{"compound": "4H-carborundum", "system": "O_C center, 4H polytype, hexagonal (h) C site, charge +1, 1 unpaired electron", "method": "PBEsol", "remark": "from a small supercell, whose images affect the defect strongly", "nearest-neighbor O–Si distance [angstrom]": 1.87, "bond-stretching force constant k between O and its nearest Si neighbor [eV/Å²]": 2.0, "distance from O to each of its 2nd to 3rd closest Si neighbors [angstrom]": 1.89, "O–Si stretching force constant for the 2nd to 3rd nearest Si atoms [eV/Å²]": 1.1, "d(O–Si) for the 4th nearest Si atom [angstrom]": 2.43, "bond-stretching force constant k between O and its 4th closest Si atom [eV/Å²]": 0.0}
{"compound": "loss of one H atom from adsorbed CHCCHCHCC to the Mo(111) surface, leaving CCCHCHCC* and H*", "method": "harmonic transition-state theory on rev-vdW-DF2", "remark": "this method missed its lab check on barriers", "200 °C forward rate constant, log10(k/s⁻¹)": 8.5, "300 °C forward rate constant, log10(k/s⁻¹)": 9.3, "400 °C forward rate constant, log10(k/s⁻¹)": 10.0, "300 °C reverse rate constant per site at unit coverages, log10(k/s⁻¹)": 6.3}